DFT results

PBEsol + SOC predicts that nickel platinum silicide (NiPtSi$_{2}$) (space group #11) has a phonon energy ħω below which 50% of the resistivity ρ(77 K) arises of 14 meV.

HSE06 + SOC predicts that electron carriers in strontium tellurite (space group #14) has a maximum S²σ/τ at 300 K of 7.0 ×10¹⁰ W/(m K² s), a maximum S²σ/τ at 600 K of 15 ×10¹⁰ W/(m K² s) and a maximum S²σ/τ at 900 K of 21 ×10¹⁰ W/(m K² s).

r2SCAN meta-GGA predicts that barium rhodium iridium oxide (BaRhIrO$_{6}$) (space group #149) (absolute temperature 600 K) has a κ$_{lat}$ of 2.2 W/mK, an isotopically pure lattice thermal conductivity of 2.2 W/mK, a lattice contribution to the thermal conductivity with 100 nm grains of 2.0 W/mK, a lattice thermal diffusivity (D$_{lat}$) of 0.85 mm²/s, a volumetric heat capacity at constant volume of 2.58 MJ/(m³ K) and a heat-capacity-weighted anharmonic linewidth (% of frequency) of 4.0.

r²SCAN+U predicts that manganese scandium indium fluoride (MnScInF$_{6}$) (space group #149) has a mean onsite force constant of the manganese atoms of 164 N/m, a mean onsite force constant of the scandium atoms of 315 N/m, a mean onsite force constant of the indium atoms of 23 N/m and a mean onsite force constant of the fluorine atoms of 92 N/m.

r²SCAN+rVV10 gives MnIn$_{2}$Se$_{3}$S (space group #1) a maximum phonon frequency of 319 cm-1, a frequency of the uppermost LO branch as q → 0 of 319 cm-1, an arithmetic mean of the phonon frequencies of 154 cm-1, a first-moment Debye temperature of 296 K, a width of the largest phonon bandgap of 49 cm-1 and a phonon zero-point energy E$_{ZP}$ of 28.6 meV per atom.

r2SCAN meta-GGA predicts that Ga7BN8 (space group Cm) has a Kurtz–Perry effective second-harmonic generation coefficient d$_{KP}$ of 1.62 pm/V, a d$_{max}$ for E(2ω) ∥ E(ω) of 2.53 pm/V and a Miller δ of 0.019 pm/V.

r2SCAN meta-GGA predicts that iron ruthenium phosphide (FeRuP$_{4}$) (space group #10) has a √⟨u²⟩ per Cartesian component for Fe at 298 K of 0.049 Å, a √⟨u²⟩ per Cartesian component for Ru at 298 K of 0.046 Å and a √⟨u²⟩ per Cartesian component for P at 298 K of 0.057 Å.

r2SCAN meta-GGA gives ZnGa$_{2}$SiAs$_{4}$ (space group #121) (remark: signs depend on the cell's orientation) an electrooptic constant r$_{63}$ of 2.47 pm/V and an electrooptic constant r$_{41}$ of 2.44 pm/V.

r2SCAN meta-GGA gives barium hafnium nitride (BaHfN$_{2}$) (space group #129) a maximum phonon frequency of 753 cm-1, a frequency of the uppermost LO branch as q → 0 of 748 cm-1, an arithmetic mean of the phonon frequencies of 284 cm-1, a first-moment Debye temperature of 546 K, a width of the largest phonon bandgap of 0 cm-1 and a phonon zero-point energy E$_{ZP}$ of 52.9 meV per atom.

r2SCAN meta-GGA predicts that nickel hafnium sulfide (NiHf$_{2}$S$_{4}$) (space group #8) has an atomic volume of 19.0 Å3/atom.

r2SCAN meta-GGA gives copper silicide (Cu$_{7}$Si) (space group #225) a superconducting transition temperature for μ* = 0.10 of 0.00 K and a superconducting transition temperature for μ* = 0.16 of 0.00 K.

r²SCAN+U gives Ca2BiMnO6 (space group Cmc21) a √⟨u²⟩ per Cartesian component for Ca at 298 K of 0.097 Å, a √⟨u²⟩ per Cartesian component for Bi at 298 K of 0.082 Å, a √⟨u²⟩ per Cartesian component for Mn at 298 K of 0.082 Å and a √⟨u²⟩ per Cartesian component for O at 298 K of 0.104 Å.

r2SCAN meta-GGA predicts that KLaP$_{2}$S$_{6}$ (space group #14) (absolute temperature 600 K) has an a-axis phonon thermal conductivity κ$_{ph}$ of 0.36 W/mK, a κ$_{lat}$ (b axis) of 0.75 W/mK and a κ$_{L}$ along c of 0.89 W/mK.

r2SCAN meta-GGA gives Ca2RuO4 (space group Pbca) (at 300 K) a cubic force at classical thermal amplitudes (% of harmonic) of 17, a percentage of the inverse lifetime of heat-carrying phonons due to four-phonon collisions of 4 and an off-diagonal contribution to lattice thermal conductivity in percent of 8.

r²SCAN + SOC gives rubidium palladium sulfide (Rb$_{2}$Pd$_{3}$S$_{4}$) (space group #69) (remark: The undoped crystal's own electrons and holes change the coefficient by 10 μV/K or more up to 10¹⁸ per cm³ at 900 K, and the second set's often at heavier doping and lower temperature too. Those values hang on the gap, and on giving electrons and holes the same relaxation time. r2SCAN usually makes a gap too narrow. HSE06 gives these bands a gap of 2.20 eV) an intrinsic carrier concentration n$_{i}$ at T = 900 K of 1.8e+17 per cm³.

r²SCAN+rVV10 gives WMo$_{2}$Se$_{4}$S$_{2}$ (space group #156) (remark: has imaginary modes) a most negative phonon frequency of -10 cm-1 and a maximum phonon frequency of 425 cm-1.

r2SCAN meta-GGA predicts that vanadium telluride (V$_{5}$Te$_{4}$) (space group #12) (absolute temperature 300 K) has a median velocity of phonons carrying heat along the best-conducting direction of 2.0 km/s and a median lifetime of heat-carrying phonons along the direction of highest thermal conductivity of 20 ps.

HSE06 hybrid DFT gives lanthanum scandium vanadium oxide (La$_{2}$ScVO$_{6}$) (space group #14) an ε$_{inf}$ of 4.60, a refractive index n of 2.14, a n$_{max}$ − n$_{min}$ of 0.055, a R (below E$_{g}$) of 0.133 and an α$_{e}$ of 16.6 Å³ per formula unit.

r2SCAN meta-GGA predicts that silver magnesium ruthenium fluoride (AgMgRuF$_{6}$) (space group #163) has a √⟨u_c²⟩ of F at 298 K of 0.153 Å and a root-mean-square displacement of fluorine perpendicular to the c axis at 298 K of 0.130 Å.

r2SCAN meta-GGA predicts that NbSb$_{3}$O$_{8}$ (space group #7) has a mean onsite force constant of the niobium atoms of 455 N/m, a mean onsite force constant of the antimony atoms of 345 N/m and a mean onsite force constant of the oxygen atoms of 213 N/m.

r²SCAN+rVV10 predicts that barium indium phosphide (BaIn$_{2}$P$_{2}$) (space group #194) has a mean onsite force constant of the barium atoms of 76 N/m, a mean onsite force constant of the indium atoms of 110 N/m and a mean onsite force constant of the phosphorus atoms of 119 N/m.

r²SCAN + SOC predicts that electron carriers in barium strontium oxide (Ba$_{3}$Sr$_{4}$O$_{7}$) (space group #71) has a S (900 K, doping 1e+18 cm⁻³) of -652 μV/K, a S (900 K, doping 1e+19 cm⁻³) of -454 μV/K, a S (900 K, doping 1e+20 cm⁻³) of -260 μV/K and a S (900 K, doping 1e+21 cm⁻³) of -98 μV/K.

r2SCAN meta-GGA gives Sr$_{4}$LaO(BO$_{3}$)$_{3}$ (space group #8) a highest polar LO phonon frequency of 1323 cm-1.

In experiments on MnSe (cubic, Fm-3m), the Debye temperature is 360 K. r2SCAN meta-GGA predicts that γ-manganese(II) selenide has a maximum phonon frequency of 256 cm-1, a frequency of the uppermost LO branch as q → 0 of 256 cm-1, an arithmetic mean of the phonon frequencies of 149 cm-1, a first-moment Debye temperature of 286 K, a width of the largest phonon bandgap of 15 cm-1 and a phonon zero-point energy E$_{ZP}$ of 27.8 meV per atom.